SrPd2Bi (R-3m), magnesium on the bismuth site, 1 out of 8 by PBEsol (remark: doubtful) → near-Fermi-level density of states (DOS, window half-width ≈ 0.4 eV) 0.454 states/eV per atom
SrRuO3 (I4/mcm), Cd substituting for Ru, 1 in 8 by LDA → near-Fermi-level density of states (DOS, window half-width ≈ 0.4 eV) 0.622 states/eV per atom, degree of spin polarisation around E_F 0.86 %, M_tot per cell 10.41 Bohr magnetons, largest on-site spin moment 1.420 Bohr magnetons
Ag2TcI6 (R-3), neutral Li interstitial, 36-atom cell by HISS → near-Fermi-level density of states (DOS, window half-width ≈ 0.4 eV) 0.593 states/eV per atom
IrWO5 (Amm2), neutral O vacancy (next to 1 Ir and 1 W), 28-atom cell by r2SCAN → near-Fermi-level density of states (DOS, window half-width ≈ 0.4 eV) 0.289 states/eV per atom
Ti4Zr2C5 (C2/m), niobium on the zirconium site, 1 out of 6 by PBEsol → near-Fermi-level density of states (DOS, window half-width ≈ 0.4 eV) 0.459 states/eV per atom
Fe2Co3Ni3 (P-1), platinum on the iron site, 1 out of 8 by optPBE-vdW → near-Fermi-level density of states (DOS, window half-width ≈ 0.4 eV) 1.201 states/eV per atom, degree of spin polarisation around E_F -48.31 %, M_tot per cell 43.93 Bohr magnetons, largest on-site spin moment 2.378 Bohr magnetons
Mn2CoAl3 (P4/mmm), cadmium on the aluminum site (12-fold site), 1 out of 12 by LDA → near-Fermi-level density of states (DOS, window half-width ≈ 0.4 eV) 0.510 states/eV per atom, degree of spin polarisation around E_F -28.14 %, M_tot per cell 19.51 Bohr magnetons, largest on-site spin moment 2.621 Bohr magnetons
CaCuO2 (P4/mmm), Sn substituting for Cu, 1 in 8 by r2SCAN+rVV10 → near-Fermi-level density of states (DOS, window half-width ≈ 0.4 eV) 0.112 states/eV per atom
Au12Cu3Zn (P4/mmm), neutral copper vacancy defect (site 2 of 2), supercell size: 32 atoms by optPBE-vdW → near-Fermi-level density of states (DOS, window half-width ≈ 0.4 eV) 0.292 states/eV per atom
WMo2ReS8 (Cm) by optB88-vdW → near-Fermi-level density of states (DOS, window half-width ≈ 0.4 eV) 0.469 states/eV per atom
HfZr3Ti2Ni2 (I4mm) by MS1 → near-Fermi-level density of states (DOS, window half-width ≈ 0.4 eV) 1.059 states/eV per atom
TiNbW2Al12 (Pmmm) by HSE06 → near-Fermi-level density of states (DOS, window half-width ≈ 0.4 eV) 0.258 states/eV per atom